compound  space group  system  method  mean width of the phonons, as a share of their frequency, at 300 K by the Boltzmann equation in a learned potential [%]
copper gold tantalum selenide (CuAu2TaSe4)  P-42m  temperature: 300  Boltzmann equation in PET-MAD, on a structure that the potential relaxed and DFT didn't  10.48